First-principles data

Crystal	Space group	Method	Remark	Mixing energy relative to Si2GeO6 and GeC2O6 in the C222 structure [meV per atom]
SiGeCO6	P2, monoclinic	PBEsol	doubtful: the cell and its end members may not have kept one structure	-23.71